Calculated properties

HSE06+D3 run on cadmium bismuth sulfide CdBi₂S₄ (R3̄m, #166), ε = +1.5% along [11̄00], all other strain components zero finished: calculated minimum direct band gap = 1.681 eV, strain energy per atom = 1.318 meV per atom, σ (uniaxial, tension positive) = 1.346 GPa